DFT-HSE06 run on vacant O site with 2 N occupying 2 adjacent O sites, near the amorphous HfO2/amorphous In2O3 interface, distance from interface 1 into the amorphous In2O3: 2.4 Å (remark: one site in one model; a metastable level; the glass itself may hold the carrier; a nearby site is lower; a lower state of another sort isn't counted; this method missed its lab check) finished: E(+2/+1) − EV, with EV of amorphous In2O3 = 1.89 eV